Computed values

DFT-PBEsol gives Ti2Ag3LiK4S8 [P1] a volume per atom of 23.7 A^3/atom.